Computed values

According to r2SCAN with HSE06 band edges, Sm on Sr's site in Sr2SmSbO6 in P21/c (in the growth that favours it most) has a formation energy (charge +1, Fermi level at VBM) of -2.65 eV and a formation energy (charge -1, Fermi level at VBM) of 6.70 eV.
According to r2SCAN with HSE06 band edges, Zn at an interstitial site in beta-carborundum (defect formation energy minimized over growth conditions) (remark: further charges may be stable) has a formation energy (charge +2, Fermi level at VBM) of 3.23 eV, a formation energy (charge +1, Fermi level at VBM) of 5.28 eV and a formation energy (charge 0, Fermi level at VBM) of 7.47 eV.